First-principles data

We ran r2SCAN+rVV10 shifted to the HSE06 gap on C₁₄H₁₈Cl₂N₂PdS₂ (space group P2₁/c, monoclinic) and found that its refractive index at 589 nm for light polarized along c is 1.73, its refractive index along the b axis at 589 nm is 2.14 and its refractive index along a* (λ = 589 nm) is 2.32.
We ran r²SCAN on Ba₂MgZn₃ (space group Cmcm, orthorhombic) and found that its stiffness coefficient c11 is 52.2 GPa, its stiffness coefficient c12 is 15.4 GPa, its stiffness coefficient c13 is 16.9 GPa, its stiffness coefficient c22 is 35.4 GPa, its stiffness coefficient c23 is 12.4 GPa and its stiffness coefficient c33 is 30.9 GPa.
We ran r2SCAN+SOC on C₈H₁₀N₂O₂ (space group P2₁, monoclinic) and found that its spin splitting ΔEVB is 0.00 meV and its spin-splitting energy ΔE (CB) is 0.00 meV.
When Ca₅Ge₂Si (space group I4/mcm, tetragonal) is calculated with r²SCAN, the ε″ (interband, 0.5 eV) is 3.9, the ε″ (interband, 0.75 eV) is 3.6, the ε″ (interband, 1 eV) is 6.3, the ε″ (interband, 1.25 eV) is 7.3, the ε″ (interband, 1.5 eV) is 8.8 and the ε″ (interband, 2 eV) is 11.
We ran r²SCAN on the 155Gd Mössbauer effect in Gd₃Pd₂ (space group P2₁/c, monoclinic) and found that its ⟨δ⟩ relative to the SmPd₃ source is 0.08 mm/s.
We ran r2SCAN+rVV10 on Tl3Mn2ScTe6 (space group C2/m) and found that its heat of formation is -0.6 eV/atom.
When Sr₂MgReO₆ (space group C2/m, monoclinic) is calculated with r²SCAN, the absorption cross section per unit volume of a small sphere in water from 400 to 700 nm is 0.39 μm²/μm³ and the absorption cross section per unit volume of a small sphere in water from 700 to 1350 nm is 1.1 μm²/μm³.
When Hf5AuSb3 (space group P63/mcm) is calculated with r²SCAN, the bare intraband plasma frequency ħω_p is 3.03 eV, the smallest principal value of unscreened ħω_p is 2.43 eV, the lowest plasmon excitation energy is 17.65 eV, the solar absorptance αs (opaque) is 44 %, the visible transmittance T_vis at a film thickness of 10 nm is 24 % and the hyperbolic window width is 0.00 eV.
When SrAgSeBr (space group R3̄m, rhombohedral) is calculated with r2SCAN+rVV10, the mean net atomic charge of Ag from Bader analysis is 0.28 e, the mean net atomic charge of Sr from Bader analysis is 1.54 e, the mean net atomic charge of Se from Bader analysis is -1.03 e and the mean net atomic charge of Br from Bader analysis is -0.79 e.
When tetragonal Tm₂Ge₂O₇ is calculated with r²SCAN, the mean net atomic charge of Tm from Bader analysis is 2.26 e, the mean net atomic charge of Ge from Bader analysis is 2.48 e and the mean net atomic charge of O from Bader analysis is -1.36 e.
We ran r2SCAN+rVV10 on SiSeS (space group Cmmm) and found that its E(VB) − E(VB−1) is 0.28 eV.
When Ti₆MoCo₅ (space group Immm, orthorhombic) is calculated with r²SCAN, the D(EF) is 0.50 per eV per atom.